Relaxed structures from a DFT study of the reaction O-H* + SiH2Cl2 → O-SiH2Cl* + HCl (first ligand exchange) on hydroxylated anatase TiO2(001), with 4.7 terminal OH per nm²

They can include metastable forms and reference structures, such as a clean host or a free molecule. Learned potentials proposed many of the starting structures, and made any amorphous part.

A slab (ClH13O78SiTi36), relaxed in r2SCAN+rVV10 with the first 63 atoms held:
129
Lattice="11.3252 0 0 0 11.3252 0 0 0 27.5" pbc="T T F"
H 8.209 0.358 6
H 1.219 0.565 6.51
H 5.074 3.08 6.616
O 7.602 0.597 6.709
H 11.316 2.146 6.725
O 0.296 0.587 6.818
O 3.492 0.589 6.821
H 3.692 1.567 6.768
H 7.426 2.144 6.76
O 11.254 3.138 6.788
O 4.137 3.077 6.883
O 7.269 3.125 6.881
O 0.017 5.879 7.621
O 3.733 5.895 7.627
O 7.56 5.909 7.598
O 11.28 9.149 7.622
O 3.805 9.166 7.598
O 7.571 9.197 7.658
Ti 11.31 4.165 8.206
Ti 3.755 10.856 8.22
Ti 7.536 10.867 8.233
Ti 3.772 4.221 8.28
Ti 7.527 4.213 8.252
Ti 11.322 10.812 8.269
Ti -0.001 7.499 8.414
Ti 3.772 7.538 8.405
Ti 7.549 7.511 8.417
O 5.666 11.151 8.643
O 1.909 3.917 8.657
O 9.411 4.004 8.693
O 9.453 11.131 8.65
O 5.644 4.198 8.778
O 5.663 7.532 8.775
O 9.434 7.519 8.785
O 1.884 7.566 8.78
O 1.871 10.9 8.752
O 3.765 3.738 10.233
O 7.541 3.722 10.218
O 11.323 3.737 10.187
O 7.551 11.246 10.197
O 11.315 11.25 10.237
O 3.781 11.277 10.204
O 3.774 7.502 10.328
O 7.546 7.479 10.333
O 11.324 7.494 10.337
Ti 1.874 3.714 10.639
Ti 9.431 3.734 10.633
Ti 5.655 11.305 10.639
Ti 9.438 11.298 10.65
Ti 5.659 3.75 10.664
Ti 1.887 7.501 10.727
Ti 5.658 7.518 10.728
Ti 9.437 7.509 10.728
Ti 1.89 11.271 10.658
O 1.876 1.839 11.058
O 5.665 1.846 11.059
O 9.434 1.844 11.06
O 1.883 5.615 11.093
O 5.657 5.631 11.125
O 9.435 5.617 11.103
O 1.894 9.389 11.119
O 5.66 9.404 11.093
O 9.427 9.398 11.096
O 5.648 11.3 12.627
O 9.437 11.283 12.608
O 1.886 3.729 12.673
O 5.656 3.731 12.689
O 9.428 3.724 12.682
O 1.881 7.51 12.674
O 5.664 7.521 12.697
O 9.428 7.507 12.696
O 1.89 11.293 12.657
Ti 1.884 9.415 13.04
Ti 5.654 9.418 13.03
Ti 9.436 9.405 13.029
Ti 5.653 1.845 13.109
Ti 9.434 1.833 13.079
Ti 1.893 1.863 13.104
Ti 1.879 5.614 13.104
Ti 5.654 5.595 13.116
Ti 9.438 5.579 13.12
O 3.771 9.425 13.431
O 11.32 9.413 13.431
O 7.546 9.457 13.424
O 0.002 1.83 13.507
O 7.547 1.847 13.52
O 3.78 5.637 13.538
O 11.313 5.614 13.549
O 3.765 1.838 13.553
O 7.539 5.647 13.559
O 9.444 1.422 14.969
O 5.676 1.599 15.046
O 1.891 5.986 15.008
O 1.883 9.357 14.99
O 5.662 9.41 14.978
O 9.431 9.423 14.981
O 1.856 1.691 15.086
O 5.648 5.742 15.128
O 9.428 5.742 15.107
Ti 7.545 9.43 15.335
Ti 3.771 9.41 15.352
Ti 11.321 9.385 15.352
Ti 3.778 1.425 15.545
Ti 7.559 1.404 15.484
Ti 11.321 1.379 15.467
Ti 7.551 6.045 15.521
Ti 0.008 6.056 15.532
Ti 3.772 6.076 15.507
O 7.559 7.723 16.055
O 3.807 7.751 16.12
O 11.272 7.75 16.142
O 0.035 11.037 16.123
O 3.748 11.039 16.134
O 7.533 11.04 16.148
O 7.795 2.528 16.841
O 10.957 2.528 16.864
O 3.426 4.98 16.944
O 3.837 2.444 16.965
H 3.763 3.435 17.046
H 7.625 3.488 16.994
H 0.068 4.037 16.995
O 0.25 5.019 16.955
H 10.018 2.528 17.122
O 7.541 5.129 17.138
H 2.501 5.006 17.246
Si 7.489 5.712 18.675
H 8.658 6.577 18.924
Cl 5.804 6.846 18.926
H 7.421 4.559 19.591

A slab (ClH13O78SiTi36), relaxed in r2SCAN+rVV10 with the first 63 atoms held:
129
Lattice="11.3252 0 0 0 11.3252 0 0 0 27.5" pbc="T T F"
H 8.209 0.358 6
H 1.219 0.565 6.51
H 5.074 3.08 6.616
O 7.602 0.597 6.709
H 11.316 2.146 6.725
O 0.296 0.587 6.818
O 3.492 0.589 6.821
H 3.692 1.567 6.768
H 7.426 2.144 6.76
O 11.254 3.138 6.788
O 4.137 3.077 6.883
O 7.269 3.125 6.881
O 0.017 5.879 7.621
O 3.733 5.895 7.627
O 7.56 5.909 7.598
O 11.28 9.149 7.622
O 3.805 9.166 7.598
O 7.571 9.197 7.658
Ti 11.31 4.165 8.206
Ti 3.755 10.856 8.22
Ti 7.536 10.867 8.233
Ti 3.772 4.221 8.28
Ti 7.527 4.213 8.252
Ti 11.322 10.812 8.269
Ti -0.001 7.499 8.414
Ti 3.772 7.538 8.405
Ti 7.549 7.511 8.417
O 9.453 11.131 8.65
O 5.666 11.151 8.643
O 1.91 3.917 8.657
O 9.411 4.004 8.693
O 5.644 4.198 8.778
O 5.663 7.532 8.775
O 9.434 7.519 8.785
O 1.884 7.566 8.78
O 1.871 10.9 8.752
O 3.765 3.738 10.233
O 7.541 3.722 10.218
O 11.323 3.737 10.187
O 7.551 11.246 10.197
O 11.315 11.25 10.237
O 3.781 11.277 10.204
O 3.774 7.502 10.328
O 7.546 7.479 10.333
O 11.324 7.494 10.337
Ti 1.874 3.714 10.639
Ti 9.431 3.734 10.633
Ti 5.655 11.305 10.639
Ti 9.438 11.298 10.65
Ti 5.659 3.75 10.664
Ti 1.887 7.501 10.727
Ti 5.658 7.518 10.728
Ti 9.437 7.51 10.728
Ti 1.89 11.271 10.658
O 1.876 1.839 11.058
O 5.665 1.846 11.06
O 9.434 1.844 11.06
O 1.883 5.615 11.093
O 5.657 5.632 11.125
O 9.435 5.617 11.103
O 1.894 9.389 11.119
O 5.66 9.404 11.093
O 9.427 9.398 11.096
O 5.662 11.296 12.627
O 9.43 11.288 12.633
O 1.88 3.72 12.673
O 5.665 3.725 12.691
O 9.425 3.723 12.68
O 1.889 7.508 12.674
O 5.654 7.52 12.695
O 9.431 7.506 12.686
O 1.889 11.288 12.65
Ti 1.89 9.409 13.036
Ti 5.659 9.417 13.029
Ti 9.431 9.411 13.026
Ti 5.658 1.847 13.105
Ti 1.893 1.852 13.101
Ti 9.427 1.858 13.093
Ti 1.885 5.604 13.098
Ti 5.659 5.598 13.122
Ti 9.426 5.597 13.124
O 3.773 9.414 13.431
O 7.546 9.387 13.424
O 11.322 9.378 13.424
O 3.775 1.823 13.543
O 7.553 1.808 13.529
O 11.319 1.8 13.514
O 3.772 5.614 13.529
O 11.319 5.596 13.544
O 7.535 5.617 13.571
O 1.892 5.999 15.006
O 1.882 9.428 14.99
O 9.435 9.436 14.976
O 5.664 9.477 14.98
O 5.677 1.646 15.06
O 1.865 1.679 15.058
O 9.444 1.676 15.064
O 5.624 5.829 15.099
O 9.442 5.863 15.067
Ti 3.774 9.447 15.35
Ti 7.546 9.4 15.341
Ti 11.321 9.388 15.333
Ti 3.773 1.448 15.544
Ti 7.542 1.412 15.517
Ti 11.32 1.41 15.481
Ti 0 6.074 15.501
Ti 3.77 6.116 15.49
Ti 7.545 6.056 15.55
O 3.794 7.795 16.116
O 7.532 7.781 16.125
O 11.307 7.775 16.133
O 7.585 11.076 16.12
O 11.321 11.079 16.09
O 3.753 11.074 16.151
O 0.185 4.996 16.902
O 3.478 5.029 16.949
O 3.783 2.472 16.969
O 7.576 2.457 17.027
H 3.77 3.465 17.038
H 0.061 4.022 16.987
O 7.548 5.026 16.96
O 0.003 2.371 17.083
H 7.533 4.034 17.067
H 2.562 5.067 17.27
H 8.067 2.114 17.79
Si 0.13 1.839 18.623
H 1.128 0.763 18.748
Cl 9.637 1.032 19.199
H 0.394 2.993 19.5

A slab (ClH13O78SiTi36), relaxed in r2SCAN+rVV10 with the first 63 atoms held:
129
Lattice="11.3252 0 0 0 11.3252 0 0 0 27.5" pbc="T T F"
H 8.209 0.358 6
H 1.219 0.565 6.51
H 5.074 3.08 6.616
O 7.602 0.597 6.709
H 11.316 2.146 6.725
O 0.296 0.587 6.818
O 3.492 0.589 6.821
H 3.692 1.567 6.768
H 7.426 2.144 6.76
O 11.254 3.138 6.788
O 4.137 3.077 6.883
O 7.269 3.125 6.881
O 0.017 5.879 7.621
O 3.733 5.895 7.627
O 7.56 5.909 7.598
O 11.28 9.149 7.622
O 3.805 9.166 7.598
O 7.571 9.197 7.658
Ti 11.31 4.165 8.206
Ti 3.755 10.856 8.22
Ti 7.536 10.867 8.233
Ti 3.772 4.221 8.28
Ti 7.527 4.213 8.252
Ti 11.322 10.812 8.269
Ti -0.001 7.499 8.414
Ti 3.772 7.538 8.405
Ti 7.549 7.511 8.417
O 9.453 11.131 8.65
O 5.666 11.151 8.643
O 1.91 3.917 8.657
O 9.411 4.004 8.693
O 5.644 4.198 8.778
O 5.663 7.532 8.775
O 9.434 7.519 8.785
O 1.884 7.566 8.78
O 1.871 10.9 8.752
O 3.765 3.738 10.233
O 7.541 3.722 10.218
O 11.323 3.737 10.187
O 7.551 11.246 10.197
O 11.315 11.25 10.237
O 3.781 11.277 10.204
O 3.774 7.502 10.328
O 7.546 7.479 10.333
O 11.324 7.494 10.337
Ti 1.874 3.714 10.639
Ti 9.431 3.734 10.633
Ti 5.655 11.305 10.639
Ti 9.438 11.298 10.65
Ti 5.659 3.75 10.664
Ti 1.887 7.501 10.727
Ti 5.658 7.518 10.728
Ti 9.437 7.51 10.728
Ti 1.89 11.271 10.658
O 1.876 1.839 11.058
O 5.665 1.846 11.06
O 9.434 1.844 11.06
O 1.883 5.615 11.093
O 5.657 5.632 11.125
O 9.435 5.617 11.103
O 1.894 9.389 11.119
O 5.66 9.404 11.093
O 9.427 9.398 11.096
O 5.662 11.296 12.624
O 9.427 11.281 12.604
O 1.898 3.733 12.671
O 5.63 3.731 12.691
O 9.435 3.724 12.683
O 1.852 7.516 12.663
O 5.692 7.518 12.7
O 9.419 7.504 12.696
O 1.881 11.296 12.665
Ti 1.867 9.42 13.038
Ti 5.688 9.416 13.035
Ti 9.417 9.401 13.04
Ti 5.69 1.837 13.111
Ti 9.409 1.826 13.086
Ti 1.876 1.871 13.099
Ti 1.849 5.624 13.077
Ti 5.686 5.589 13.114
Ti 9.418 5.576 13.128
O 3.772 9.408 13.417
O 11.314 9.422 13.439
O 7.55 9.451 13.449
O 0.008 1.84 13.523
O 3.754 1.817 13.542
O 7.545 1.883 13.506
O 11.312 5.609 13.53
O 3.776 5.693 13.505
O 7.536 5.622 13.589
O 9.451 1.336 14.951
O 5.647 1.535 15.034
O 1.889 6.027 14.969
O 1.888 9.329 14.986
O 5.65 9.414 14.98
O 9.436 9.386 14.995
O 1.872 1.768 15.124
O 5.6 5.68 15.134
O 9.461 5.761 15.106
Ti 3.774 9.389 15.309
Ti 3.766 6.066 15.409
Ti 7.548 9.377 15.407
Ti 11.313 9.376 15.359
Ti 7.568 1.342 15.548
Ti 3.771 1.413 15.476
Ti 11.299 1.381 15.47
Ti 0.003 6.046 15.512
Ti 7.546 5.989 15.601
O 3.83 7.707 16.064
O 11.3 7.729 16.145
O 0.074 11.033 16.118
O 3.712 11.067 16.064
O 7.511 7.704 16.151
O 7.527 10.939 16.259
O 7.762 2.46 16.782
O 10.86 2.538 16.836
O 0.442 4.934 16.87
O 3.177 4.852 16.876
O 3.989 2.468 17.012
H 3.515 3.898 16.974
H 7.623 3.941 17.003
H 0.078 4.004 16.957
H 2.18 4.844 16.972
O 7.554 4.958 17.008
H 9.909 2.559 17.06
H 5.621 0.908 18.223
Si 4.786 2.105 18.42
H 5.524 3.304 18.852
Cl 3.365 1.679 19.83
